Compound  Symmetry  Case  Method  Remark  Electron affinity [eV]
trigonal Ag2CaS2(11-20) surface  P-3m1  8.3 Å film  r²SCAN  -  3.47
SbBO3  -  titanium at the antimony position (Ti(Sb)) in a sheet, 1 in 6  HISS  doubtful  1.58
monoclinic Sn2SrBa2Sb4(010) surface  C2/m  10.7 Å film  DFT-LDA  -  3.03
tetragonal ordered Sn0.5Ge0.5O2(110) surface  I4_1md  9.2 Å film  optB88-vdW  -  6.86
hexagonal NiCsI3(10-10) surface  P6_3/mmc  20.5 Å film  GGA-PBEsol  not the ground state  3.96
rhombohedral OsBaF6(11-20) surface  R-3m  7.5 Å film  HSE  -  4.37
orthorhombic ordered Mg0.75Zn0.25O(100) surface  Imm2  7.0 Å film  HSE  -  2.22
orthorhombic GaBiO3(010) surface  Pmc2_1  17.6 Å film  r2SCAN+rVV10  -  3.72
Bi2Sb2S3Te3  Pm  sheet, 1 layer  rVV10  -  4.86
trigonal Mn2SrF6(10-11) surface  P-31m  14.0 Å film  r2SCAN+rVV10  -  2.45
tetragonal ordered Ga0.5Al0.5Bi(110) surface  I-42d  4.5 Å film  HSE12  -  3.42
HgZn2S3  P3m1  (11-20) surface, 3.9 Å film  GGA-PBEsol  -  3.86
monoclinic MoScO4F(001) surface  C2/m  14.8 Å film  GGA-PBEsol  -  5.19
cubic CoLiNa2H6(110) surface  Fm-3m  7.4 Å film  DFT-LDA  -  2.94
BiSbTe3  -  freestanding sheet  WC  -  4.49
Pb2CdS3  Imm2  (100) surface, 10.6 Å film  r2SCAN+rVV10  -  4.14
rhombohedral ZnPbTe2  R3m  freestanding sheet, 1 layer  r2SCAN+D3(BJ)  doubtful  4.08
Mo2S3Te  P2/m  sheet, 3 layers  r2SCAN+D3(BJ)+SOC  doubtful  4.80
In4AlN2As3  R3m  (11-20) surface, 5.9 Å film  r²SCAN  -  4.53
ordered MoSe0.5S1.5  -  freestanding sheet  HSE  doubtful  4.21
vacancy-ordered double perovskite cesium hexabromostannate(111) surface  -  6.2 Å film  DFT-LDA  -  4.85
tetragonal PdCs2I2Cl4(100) surface  I4/mmm  4.0 Å film  r²SCAN  -  5.07
Ga6PAs5  C2  (100) surface, 17.9 Å film  PBEsol+D3(BJ)  -  4.11
trigonal YHBrI  P-3m1  freestanding sheet, 1 layer  HISS+SOC  doubtful  2.25